Calculated properties

Formula, Space group, Functional, Result
Ti3Al5, P4/mmm, r²SCAN, ε_2 at 3 eV excluding the intraband (Drude) term 14; ε_2 at 5 eV excluding the intraband (Drude) term 14
Fe2GeO9Sr3, #164, r²SCAN, θ_CW 761 K
CsKTi2Br8, P-1, r2SCAN+U+rVV10 shifted to the HSE06 gap, zero-frequency electronic refractive index 1.77; electronic contribution to the dielectric constant 3.13; real part of the complex refractive index at 589 nm 1.82; birefringence in the long-wavelength limit 0.005; birefringence at 589 nm 0.016; photon energy at which the direct absorption coefficient reaches 1 μm⁻¹ 2.57 eV
MoSe3SBr, P-1, r2SCAN with spin–orbit coupling, energy separation of the spin-split valence bands 0.00 meV; α (VB spin splitting) 0.00 eV Å; conduction-band spin splitting 0.00 meV; spin-splitting coefficient α_CB 0.00 eV Å
BaRh2Si9, #15, r²SCAN, electron effective mass 0.76 m₀
AgBa3O6Sb, #167, r²SCAN, Sb 5p electron count per atom (filled states) 1.1; centroid of the occupied Sb 5p PDOS (E_VBM = 0) -4.30 eV; O 2p electron count per atom (filled states) 5.2; centroid of the occupied O 2p PDOS (E_VBM = 0) -2.14 eV
Ir3La2P4Ru, #115, r²SCAN, La 5d PDOS at E_F (states/eV/La atom) 0.53; La 4f PDOS at E_F (states/eV/La atom) 0.088; Ru 4d PDOS at E_F (states/eV/Ru atom) 0.53; Ir 5d PDOS at E_F (states/eV/Ir atom) 0.27; P 3p PDOS at E_F (states/eV/P atom) 0.21
CsKSiSe2S, C2/m, r2SCAN with spin–orbit coupling, r²SCAN energy gap with spin-orbit interaction 2.84 eV